Calculations on ZrSc2Hg in P4/mmm with SevenNet-l3i5 (machine-learned potential) yield an elastic tensor component C44 of 26.84 GPa, a Poisson's ratio (Voigt–Reuss–Hill average) of 0.355, a polycrystalline longitudinal sound velocity of 3.400 km/s, a transverse wave speed cT in a polycrystalline solid of 1.610 km/s and a θD from elastic constants of 188.8 K.
With MACE-MPA-0 (machine-learned potential), we obtain for MnV2 in I4/mmm an elastic tensor component C44 of 89.33 GPa, a Poisson's ratio (Voigt–Reuss–Hill average) of 0.307, a polycrystalline longitudinal sound velocity of 7.176 km/s, a transverse wave speed cT in a polycrystalline solid of 3.788 km/s and a θD from elastic constants of 544.4 K.